First-principles data

* C2GeSnY6 in Fm-3m: optB88-vdW formation energy from the elements -0.70 eV per atom
* AgAl2CuO4 in I-4: r²SCAN formation energy from the elements -2.07 eV per atom